Simulation summary

Mg2ScNb3N6 in C2/m was studied in r2SCAN, where its magnitude of e²qQ/h at the Sc site equals 2.94 MHz and its highest ν_NQR(Sc) equals 0.574 MHz.